LaSc2O2N in P-3m1 | r²SCAN | CIELAB lightness L*: 82 | CIELAB red-green coordinate a*: -3 | color parameter b*: 43 | C* (CIELAB color): 43
cubic CoPtZnAl in F-43m | r²SCAN | CIELAB lightness L*: 85 | CIELAB red-green coordinate a*: -1 | color parameter b*: 11 | C* (CIELAB color): 11